Computed values

threefold-coordinated Si atom with one dangling bond and three Si neighbours, near the interface between HfO2 and Si(001), 0.7 Å into the Si from interface 2, the lower (001) face of Si against HfO2, total charge +1, reaction: Si-H + H on an anion → bare Si + H2 by DFT-r2SCAN (remark: one path at one site in one model; may include a change elsewhere in the stack; the same calculation in HSE06 missed its lab check) => energy of the initial state relative to the neutral dangling bond alone, H2 in the gas and a hole at the valence edge of Si -1.38 eV, energy of the transition state relative to the neutral dangling bond alone, H2 in the gas and a hole at the valence edge of Si 0.40 eV, energy of the final state relative to the neutral dangling bond alone, H2 in the gas and a hole at the valence edge of Si 0.34 eV
reaction Ir(EtCp)(cod)* → Ir(cod)* + (EtCp)* on Ir(111) precovered with 5.0 O per nm², 1.61 nm² cell, cod: 1,5-cyclooctadiene by harmonic transition-state theory on rev-vdW-DF2 (remark: this method missed its lab check on clean surfaces' barriers; any barrier to entering the layer is left out; the saddle is mainly another motion than the bond's breaking; may be too fast, as any rise to the separated fragments isn't counted) => log10 of the reaction probability per collision from the gas (300 °C, if the layer doesn't block it) -1.6
m-hafnia, F incorporated on the O sublattice (FO), charge 0, spin 1/2, on the O site with 3 Hf at a mean 2.08 Å, about C1 symmetry, nucleus: Hf with 7 O at 2.07 to 2.25 Å, 3.2 Å from the atom with the most spin by DD-PBE0 on HSE06 geometries => net spin on the atom (in its Voronoi cell) 0.156 electrons
inward migration of H at the NiSi2(111) surface with Si termination, the most weakly bound atom of an adsorbed layer of 9.8 H atoms/nm² (5 per cell), with the others left on the surface, from its most stable site up to 2.58 Å deep to that 2.58 to 5.16 Å deep, no tunneling by rev-vdW-DF2 + harmonic transition-state theory (remark: not checked against measurements) => log10 of the rate constant in s⁻¹ (200 °C) 8.0, log10 of the rate constant in s⁻¹ (300 °C) 8.9, log10 of the rate constant in s⁻¹ (400 °C) 9.5
ZrSi2 (zirconium disilicide) [Cmcm], (021) surface, outer planes as cut: Si/Si/Si/Si at depths of 0.0/0.4/1.3/1.6 Å, axes: 3.7 × 14.8 × 3.7 Å by rev-vdW-DF2 (remark: not checked against measurements; the surface reconstructs far from this termination) => surface energy (at mid-range chemical potentials) 2.09 J/m², surface energy (Si-poor limit) 2.15 J/m², surface energy (Si-rich limit) 2.04 J/m²
Rh on Ti's site in amorphous Ti47N33O20, mean over sites by PBEsol on r2SCAN geometries (remark: not checked against measurements; a learned potential made the glass) => substitution energy (against bulk Rh and bulk Ti) 3.30 eV
Pca2_1 ZrO2 (001) slab in vacuum (4 cation layers), spontaneous polarization along c, (1×2) supercell, 1 O²⁻/53 Å² shifted from the − face to the + face by r2SCAN on r2SCAN+rVV10 geometries (remark: not checked against measurements; it may have no barrier to the lower form; rough, as the bare film leaves this phase; only metastable) => energy change from the bare film (per pair of charges put on the faces, negative if favorable) 2.815 eV
amorphous indium zinc oxide (1:5 In:Zn) with one O replaced by N, O site with nearest neighbors before doping at 1.90, 1.91, 1.92 Å (Zn) and 2.30 Å (In), EC − EF = 0, energies referred to ½N2 and ½O2 by DFT-r2SCAN (remark: a learned potential made the glass; not checked against measurements, and a related check on crystals missed; one site in one model; may include the glass's own relaxation; the holes would rather be in the valence band) => formation energy (charge +1) 5.53 eV
MoSi2 [I4/mmm], (112) surface, C11b structure, 15.7 Å slab, relaxed in the 1×1 cell, cut between atomic planes 0.67 Å apart, with Si outermost on both sides by DFT-r2SCAN => work function 4.79 eV [experimental value: MoSi2 (I4/mmm): work function = 4.73 eV]
amorphous-phase AlN, one H2O molecule, most stable site in a single supercell, center 1.77 Å from the nearest unperturbed host atom, shortest guest–host distance d(H–N) = 1.47 Å by r2SCAN+rVV10 (remark: not checked against measurements; a learned potential made the glass; bonds of the glass change; for the intact gas, which may also react with the glass) => solution energy (from the free gas, negative if bound) 1.61 eV, zero-point correction to the solution energy 0.10 eV
amorphous InZnO_x (In/Zn = 1/1), O atom (bonded to 1 In and 3 Zn; 2.49 Å from the defect) at interstitial H (charge +1; as a hydroxyl; nearest metals Zn at 2.5 Å, In at 2.6 Å, In at 2.6 Å, Zn at 2.6 Å and Zn at 2.9 Å) by DFT-r2SCAN (remark: such values missed their lab check; a learned potential made the glass; includes a lasting rearrangement of the glass) => quadrupole coupling C_Q of ¹⁷O -2.47 MHz, field-gradient asymmetry η 0.87
Cu2O [Pn-3m], Bi on Cu's site by DFT-r2SCAN (remark: the spin is unsure) => unpaired electrons (charge +2) 0.0, unpaired electrons (charge +1) 1, unpaired electrons (charge 0) 2, unpaired electrons (charge -1) 1, local moment on the Bi atom (charge +1, in its PAW sphere) 0.30 μB, local moment on the Bi atom (charge 0, in its PAW sphere) 0.57 μB
amorphous InGaZnO4 with a surface OH density of 6.9 nm⁻², surface O atom (bonded to H and Ga, and to Ga of the adsorbate; donating an H bond to O; 0.2 Å below the adsorbate-free surface's top heavy atom) beside intact adsorbed GaEt3, coverage 0.86 × 10¹⁴ cm⁻² by r2SCAN on r2SCAN+rVV10 geometries (remark: one small patch, and a learned potential made the glass; the surface is metastable, as it has a lower form) => Bader charge of O (ground state) -1.33 e, Bader charge of O (with the core hole, counting its charge) -0.83 e
Ta(NH3)Cp(CO)2 adsorbed on N-terminated ε-TaN(10-11) by rev-vdW-DF2 (remark: this method missed its lab check; a bond is so stretched that an adsorbate may be little more than its pieces; a pose with a barely broken bond is lower; some starts fell apart, so it may be short-lived) => formation energy (against Ta(s), CH4(g), H2O(g), NH3(g) and H2(g)) 4.14 eV
the reaction SiH3N(C(CH3)(NCH3))(CH3)* → Me-amd* + SiH3* on Cu(111), Me-amd: N,N'-dimethylacetamidinate by r2SCAN+rVV10//rev-vdW-DF2 (remark: not checked against measurements) => reaction energy (each species adsorbed separately) -0.13 eV
Ru(acac)3 adsorbed on the Ru(10-15) surface, acac: acetylacetonate by RPBE//rev-vdW-DF2 (remark: the same calculation in rev-vdW-DF2 missed its lab check on binding energies) => harmonic free energy of adsorption at 10 Pa (200 °C) 0.29 eV, harmonic free energy of adsorption at 10 Pa (300 °C) 0.67 eV, harmonic free energy of adsorption at 10 Pa (400 °C) 1.05 eV
amorphous In-Ga-Zn oxide (In:Ga:Zn = 2:2:1), O atom (bonded to 2 In and 2 Ga at 1.92 to 2.28 Å), defect-free, quenched sample 4 by r2SCAN with semicore states (remark: such values missed their lab check; a learned potential made the glass; the sign means little, as η is near 1) => quadrupole coupling C_Q of ¹⁷O 2.40 MHz
self-trapped holes (a peroxide at charge +2) in amorphous Ga-Zn oxide (Ga:Zn = 5:1), on atoms within a few Å of an O site at the top of the valence band, originally bonded to Ga at 1.83 Å, Ga at 1.84 Å, Zn at 2.01 Å by DFT-r2SCAN (remark: a learned potential made the glass; not checked against measurements, and a related check on crystals missed; a single hole may be bound too weakly; one site in one model; a lower form of another sort isn't counted; the holes would rather be in the valence band) => transition level below conduction band (+1/0) 2.70 eV, transition level above valence band (+1/0) -0.31 eV
a-Si3N4 slab terminated by NH2 (4.3 nm⁻²) and NH (4.3 nm⁻²), reaction N-H* + HfCpCl3 → N-HfCl3* + CpH (HfCpCl3 = trichloro(cyclopentadienyl)hafnium), slab cell with a surface area of 1.16 nm² by optB88-vdW//r2SCAN+rVV10 (remark: r2SCAN+rVV10 missed its lab check on barriers; its edge-sharing tetrahedra may be unusually reactive; one patch of a glass that a learned potential made; the slab has a lower form) => activation barrier (from the adsorbed state) 1.60 eV, transition-state energy (relative to the separated reactants) 0.12 eV
ionizing collision of an electron with a free MnO2Cl molecule producing MnO2 + Cl⁺ + 2e by B2GP-PLYP-D3(BJ)//ωB97X-D3(BJ) (remark: not checked against measurements; a ground state's spin is unsure; spin-contaminated) => thermochemical threshold energy at 0 K 16.53 eV
α-aluminum oxide [R-3c], As incorporated on the Al sublattice (AsAl), off-centre As configuration, q = -2, n_def = 1 × 10^20 cm^-3, phonon–electron scattering omitted, directional avg. by HSE06 (partly with r2SCAN force constants) + T-matrix and Boltzmann transport (remark: the same calculation in r2SCAN missed its lab check on dopants that give free carriers) => lattice thermal conductivity at 300 K (with only the defect's mass change) 32.1 W/(m K)
BaCu2P4 [Fddd], r2SCAN structure, axes a < b < c by PBEsol + Boltzmann transport with a constant mean free path (remark: the same calculation in r2SCAN missed its lab check) => ordinary weak-field Hall coefficient at 295 K (negative if electron-like) (field along a) 2.78 ×10⁻¹⁰ m³/C, ordinary weak-field Hall coefficient at 295 K (negative if electron-like) (field along b) -0.093 ×10⁻¹⁰ m³/C, ordinary weak-field Hall coefficient at 295 K (negative if electron-like) (field along c) 19.8 ×10⁻¹⁰ m³/C, ordinary weak-field Hall coefficient at 295 K (negative if electron-like) (averaged over directions) 7.51 ×10⁻¹⁰ m³/C
decomposition of chemisorbed or physisorbed AlHI2 to surface-bound AlHI and I on Al/Rh-terminated RhAl(110) by r2SCAN+rVV10//rev-vdW-DF2 (remark: this method puts whole depositions too far uphill; a bond is so stretched that an adsorbate may be little more than its pieces) => reaction energy (each species adsorbed separately) -0.52 eV
4H-silicon carbide, Mn incorporated on the Si sublattice (MnSi), orientation-averaged, quasicubic silicon position in the 4H lattice, net charge -2, 5 unpaired e⁻, defect conc. 1 x 10^20 cm^-3, free-carrier scattering not included by PBEsol (partly with r2SCAN force constants) + T-matrix and Boltzmann transport (remark: the same calculation in r2SCAN missed its lab check on dopants that give free carriers; the defect's scattering is probably a little low; leaves out scattering by the defect's spin or reorientation) => lattice thermal conductivity at 300 K (with only the defect's force-constant change) 262 W/(m K)